| formula | system | method | remark | result |
|---|---|---|---|---|
| a-SiO$_2$ with 4.1 OH/nm² | reaction O-H* + O-Zr(NMe2)3* → (O)2Zr(NMe2)2* + HNMe2 (later ligand exchange; following O-H* + Zr(NMe2)4 → O-Zr(NMe2)3* + HNMe2; the grafted Zr is bonded to one O of the surface), surface supercell of 1.45 nm² | ωB97M-V//r²SCAN+rVV10 | r2SCAN+rVV10 missed its lab check on barriers; may be largely strain; one patch of a glass that a learned potential made; other bonds change too | activation energy of the reverse reaction starting from the adsorbed products 2.05 eV; E$_a$,overall incl. desorption (largest energy increase from any state to a later one) 0.66 eV |
| otherwise H-covered Si(001)-2×1 | reaction BH3(g) → BH2* + H* (dissociative adsorption; BH2 goes to the Ge atom and H to the Si atom) at the two atoms of one dimer (bare Si and bare Ge), 2.36 nm² cell | r²SCAN+rVV10 | this method missed its lab check on barriers; other bonds change too | barrier for the reverse reaction 0.25 eV |
| O3≡Si• dangling bond near the SiO$_2$/Si$_{0.75}$Ge$_{0.25}$(110) interface, with the Si$_{0.75}$Ge$_{0.25}$ pseudomorphically strained to Si | 4.3 Å into the amorphous SiO2 from interface 2, total charge 0, reaction: Si• + H2 → Si-H + H | r²SCAN | one path at one site in one model; the products have a lower arrangement; the same calculation in HSE06 missed its lab check | reverse energy barrier 0.05 eV |
| Si(100)-(2×1), with one Cl on each dimer atom | etch step (*Si)2(*SiCl)Si• + IF5(g) → (*Si)2(*SiCl)SiF + IF4(g) (the dangling bond taking F from IF5), 1.18 nm² cell | RPBE//r²SCAN+rVV10 | r2SCAN+rVV10 missed its lab check on barriers; its electronic state is in doubt; semilocal DFT tends to lower or remove radicals' barriers | E$_a$,rev (from the adsorbed products) 2.04 eV; E$_a$,overall (largest rise from any state to a later one, incl. desorption) 0.21 eV |
| W(110) with a terrace Cl density of 3.5 per nm² | etch step *WOCl2 + *Cl → WOCl3(g) (the W is an adatom, and takes Cl from the terrace), cell area 1.13 nm² | RPBE//r²SCAN+rVV10 | not checked against measurements; a higher saddle may lie on the way; the product is barely a minimum | E$_a$,rev (from the adsorbed products) 0.01 eV |
| O_3≡Si• defect near the interface of SiO$_2$ on the polar faces of 4H-SiC | 4.6 Å into the amorphous SiO2 from interface 1, the Si face, (0001), of 4H-SiC against SiO2, total charge 0, reaction: Si-Cl + H2O → Si-OH + HCl | HISS | one path at one site in one model; the bonds that change differ from those named; an end point may not be fully relaxed; the path dips below its end; the products have a lower arrangement; not checked against measurements | reverse energy barrier 1.37 eV; E$_{FS}$ − E$_{IS}$ 0.04 eV |
| an N vacancy near the interface of Si3N4 on the polar faces of GaN | 6.0 Å into the GaN from interface 2, the N face, (000-1), of GaN against Si3N4, total charge +2, reaction: H in the N vacancy → the vacancy + H on a nearby anion | HSE | one path at one site in one model; the products have a lower arrangement; not checked against measurements | reverse energy barrier 0.94 eV; E$_{FS}$ − E$_{IS}$ 1.35 eV |
| oxygen vacancy near the a-SiO$_2$/a-InGaZnO$_4$ interface | 6.4 Å into the amorphous InGaZnO4 from interface 1, total charge 0, reaction: the O vacancy + H2 → 2 H on its cations | HISS | one path at one site in one model; not checked against measurements | reverse energy barrier 1.56 eV |